r²SCAN predicts that La3AlGe (Pmc21) has a net magnetization of 0.00 μB/atom.
r²SCAN gives La9Al3N2 (P4/mmm) a net magnetization of 0.00 μB/atom.
GGA-PBEsol gives Ca3Pd2 (R-3, No. 148) a net magnetization of 0.00 μB/atom.
r²SCAN predicts that ZrSbSe (Immm, No. 71) has a net magnetization of 0.00 μB/atom.
r²SCAN gives CsNaS (P4/nmm, No. 129) a net magnetization of 0.00 μB/atom.
r2SCAN+rVV10 predicts that Ni8Si2As (C2/m, No. 12) has a net magnetization of 0.00 μB/atom.
r²SCAN predicts that TbCuAl2 (Cmcm, No. 63) (remark: 4f moments left out) has a net magnetization of 0.00 μB/atom.
r²SCAN gives Pb16PdZr12Ti3O48 (P1) a net magnetization of 0.00 μB/atom.
r2SCAN+rVV10 predicts that CsDyW2O8 (C2/c, No. 15) (remark: 4f moments left out) has a net magnetization of 0.00 μB/atom.
r²SCAN gives KLiTe (P4/nmm, No. 129) a net magnetization of 0.00 μB/atom.
r²SCAN predicts that Cu7Si2 (P-3m1) has a net magnetization of 0.00 μB/atom.
HSE06 predicts that Ra2WO5 (P1, No. 1) has a net magnetization of 0.00 μB/atom.
r2SCAN+rVV10 predicts that Ba5Cd2Sb4O2 (C2/m, No. 12) has a net magnetization of 0.00 μB/atom.
r2SCAN+rVV10 predicts that In32GeP31 (P-43m) has a net magnetization of 0.00 μB/atom.
r2SCAN+U+rVV10 predicts that triclinic NiV2O6 (remark: the magnetic order is undecided) has a net magnetization of 0.22 μB/atom.
r2SCAN+U gives Ca8TaMo15O32 (C2, No. 5) a net magnetization of 0.02 μB/atom.